Simulation summary

compound, space group, system, method, remark, highest optical phonon frequency at Γ [cm⁻¹]
AsCl2Br, P1, -, rVV10, doubtful: it relaxed to a cell whose proportions differ from the given one's by over 8%; without LO-TO splitting, 316
lead magnesium iodide (Pb2MgI6), P-31m, -, rVV10, without LO-TO splitting, 175
BaAu2SiTe3Se, P1, +0.8% uniaxial strain along [100], HSE, without LO-TO splitting, 397
ordered Mg0.8Zn0.2S0.8Te0.2, Imm2, -, PET-MAD-S 1.6 (machine-learned potential), without LO-TO splitting, 390